Simulation summary

tetragonal (P42/nmc) ZrO2 with Yb on 6.25% of the cation sites and compensating vacancies on 1.56% of the O sites, stress-free, one quasi-random Zr30Yb2O63 cell by r2SCAN+rVV10 (remark: not checked against measurements) -> average ion-clamped dielectric constant ε∞ 5.04
Al/Ta co-doped tetragonal Hf0.5Zr0.5O2 (P42/nmc) with 6.25% Al and 6.25% Ta on the cation sites, lattice-matched to the polar phase's (001) plane under -2% biaxial strain, own minimum-energy orientation, cation disorder from a single Hf14Zr14Al2Ta2O64 SQS by DFT (r2SCAN) (remark: not checked against measurements; the tetragonal cell is distorted, and is tetragonal only on average) -> average ion-clamped dielectric constant ε∞ 4.76
polar o-Hf0.5Zr0.5O2 co-doped on the cation sublattice with Ge (6.25%) and Ti (6.25%), fully relaxed, single Hf14Zr14Ge2Ti2O64 SQS by r2SCAN+rVV10 (remark: not checked against measurements) -> average ion-clamped dielectric constant ε∞ 4.96
lanthanum–cerium co-doped tetragonal ZrO2 (P42/nmc), on 12.5% and 6.25% of cation sites respectively, with 3.12% of O sites vacant as compensation, fully relaxed, single Zr26La4Ce2O62 SQS by DFT-PBEsol (remark: not checked against measurements; the tetragonal cell is distorted, and is tetragonal only on average) -> average ion-clamped dielectric constant ε∞ 5.60
polar orthorhombic (Pca21) HfO2 with Tm on 12.5% of the cation sites and compensating vacancies on 3.12% of the O sites, stress-free, one quasi-random Hf28Tm4O62 cell by DFT-PBEsol (remark: not checked against measurements) -> average ion-clamped dielectric constant ε∞ 4.98
P42/nmc tetragonal HfO2:(Al,F), Al on 3.12% of cation sites, F on 1.56% of anion sites, fully relaxed, single Hf31AlO63F SQS by DFT (r2SCAN) (remark: not checked against measurements; the tetragonal cell is distorted, and is tetragonal only on average) -> average ion-clamped dielectric constant ε∞ 4.61
vacancy-compensated Nd-doped Pca2₁ ZrO2, Nd on 6.25% of cation sites and vacancies on 1.56% of O sites, fully relaxed, single Zr30Nd2O63 SQS by DFT (LDA) (remark: not checked against measurements) -> average ion-clamped dielectric constant ε∞ 5.43
polar orthorhombic (Pca21) Hf0.5Zr0.5O2 with Y on 12.5% of the cation sites and Ta on 12.5% of the cation sites, stress-free, one quasi-random Hf12Zr12Y4Ta4O64 cell by r2SCAN+rVV10 (remark: not checked against measurements) -> average ion-clamped dielectric constant ε∞ 4.90
polar orthorhombic (Pca21) Hf0.5Zr0.5O2 with Sb on 18.8% of the cation sites and compensating vacancies on 4.69% of the O sites, stress-free, one quasi-random Hf13Zr13Sb6O61 cell by DFT (r2SCAN) (remark: not checked against measurements) -> average ion-clamped dielectric constant ε∞ 5.12
gadolinium–germanium co-doped tetragonal Hf0.5Zr0.5O2 (P42/nmc), on 12.5% and 6.25% of cation sites respectively, with 3.12% of O sites vacant as compensation, fully relaxed, single Hf13Zr13Gd4Ge2O62 SQS by hybrid DFT (HSE06) (remark: not checked against measurements; the tetragonal cell is distorted, and is tetragonal only on average) -> average ion-clamped dielectric constant ε∞ 4.42
Y:HfO2 (polar Pca2_1, 12.5% cation substitution, dopants clustered on adjacent sites, compensating vacancies on 3.12% of O sites), unstrained Hf28Y4O62 supercell by DFT (LDA) (remark: not checked against measurements) -> average ion-clamped dielectric constant ε∞ 5.00
Mn-doped m-ZrO2 (P21/c), 3.12 cat% Mn, with 1.56% compensating O vacancies, fully relaxed, single Zr31MnO63 SQS by DFT (r2SCAN) (remark: not checked against measurements) -> average ion-clamped dielectric constant ε∞ 4.83
P42/nmc tetragonal ZrO2, Sr on 6.25% of cation sites, compensating O vacancies on 3.12% of O sites, fully relaxed, single Zr30Sr2O62 SQS by r2SCAN+rVV10 (remark: not checked against measurements) -> average ion-clamped dielectric constant ε∞ 4.99
Pca2_1 Hf0.5Zr0.5O2:(Al,Sc) with 6.25% Al and 6.25% Sc on the cation sublattice and 3.12% charge-compensating V_O on the O sublattice, fully relaxed, single Hf14Zr14Al2Sc2O62 SQS by DFT (LDA) (remark: not checked against measurements; a more distorted form of the stress-free polar phase is lower) -> average ion-clamped dielectric constant ε∞ 5.19
tetragonal (P42/nmc) Hf0.5Zr0.5O2 with Ca on 3.12% of the cation sites and compensating vacancies on 1.56% of the O sites, clamped to the polar phase's (111) plane at -2% biaxial strain, in its own lowest orientation, one quasi-random Zr16Hf15CaO63 cell by DFT (LDA) (remark: not checked against measurements; the tetragonal cell is distorted, and is tetragonal only on average) -> average ion-clamped dielectric constant ε∞ 5.30
P42/nmc tetragonal Hf0.5Zr0.5O2, Sr on 3.12% of cation sites, compensating O vacancies on 1.56% of O sites, lattice-matched to the polar phase's (111) plane under -3% biaxial strain, own minimum-energy orientation, cation disorder from a single Zr16Hf15SrO63 SQS by DFT (r2SCAN) (remark: not checked against measurements; the tetragonal cell is distorted, and is tetragonal only on average) -> average ion-clamped dielectric constant ε∞ 4.71
ZrO2, tetragonal, S.G. P42/nmc, 6.25% of cation sites occupied by Ce, lattice-matched to the polar phase's (001) plane under 0% biaxial strain, own minimum-energy orientation, cation disorder from a single Zr30Ce2O64 SQS by DFT (r2SCAN) (remark: not checked against measurements) -> average ion-clamped dielectric constant ε∞ 5.18
(Ba, Nb) co-doped monoclinic ZrO2 (P21/c) with 3.12% Ba and 6.25% Nb on the cation sites, fully relaxed, single Zr29Nb2BaO64 SQS by DFT-PBEsol (remark: not checked against measurements) -> average ion-clamped dielectric constant ε∞ 5.43
monoclinic (P21/c) ZrO2 with Te on 12.5% of the cation sites, stress-free, one quasi-random Zr28Te4O64 cell by DFT-PBEsol (remark: not checked against measurements) -> average ion-clamped dielectric constant ε∞ 5.61
(Ga, Nb) co-doped monoclinic ZrO2 (P21/c) with 6.25% Ga and 6.25% Nb on the cation sites, fully relaxed, single Zr28Ga2Nb2O64 SQS by DFT (r2SCAN) (remark: not checked against measurements) -> average ion-clamped dielectric constant ε∞ 4.91
P42/nmc tetragonal ZrO2, Er on 6.25% of cation sites, compensating O vacancies on 1.56% of O sites, lattice-matched to the polar phase's (001) plane under -2% biaxial strain, own minimum-energy orientation, cation disorder from a single Zr30Er2O63 SQS by DFT (r2SCAN) (remark: not checked against measurements) -> average ion-clamped dielectric constant ε∞ 5.03
polar o-ZrO2 co-doped on the cation sublattice with Ca (3.12%) and Nb (6.25%), fully relaxed, single Zr29Nb2CaO64 SQS by DFT-PBEsol (remark: not checked against measurements) -> average ion-clamped dielectric constant ε∞ 5.58
Pca2₁ HfO2 with 12.5% Ta on cation sites and 6.25% N on anion sites, fully relaxed, single Hf28Ta4O60N4 SQS by hybrid DFT (HSE06) (remark: not checked against measurements) -> average ion-clamped dielectric constant ε∞ 4.72
P42/nmc tetragonal Hf0.5Zr0.5O2, Ga on 12.5% of cation sites, compensating O vacancies on 3.12% of O sites, lattice-matched to the polar phase's (001) plane under +2% biaxial strain, own minimum-energy orientation, cation disorder from a single Hf14Zr14Ga4O62 SQS by DFT-PBEsol (remark: not checked against measurements; the tetragonal cell is distorted, and is tetragonal only on average) -> average ion-clamped dielectric constant ε∞ 5.06